Calculated properties

Within HSE06 hybrid DFT, F₆Mg₂Sn in P3̄1m is found to have a formation energy of -3.17 eV per atom.
CaNO₂Ta in Pna2₁ was studied in r2SCAN meta-GGA, where its formation energy equals -2.63 eV per atom.
Within r2SCAN+rVV10, MoNb₅ in C2/m is found to have a formation energy of -0.04 eV per atom.
Nd3Ag4Sn4 in Immm was studied in r2SCAN meta-GGA, where its formation energy equals -0.61 eV per atom.
Lu16Cu15CoO48 in P-1 was studied in r2SCAN+U, where its formation energy equals -2.27 eV per atom.
Within r2SCAN meta-GGA, CoO₃Sr in C2/m is found to have a formation energy of -2.01 eV per atom.
BeGe₈Mg₁₅N₃₂Si₈ in P1 was studied in r2SCANh, where its formation energy equals -1.00 eV per atom.
CaGdMg₂ in Fm3̄m was studied in r2SCAN+rVV10, where its formation energy equals -0.08 eV per atom.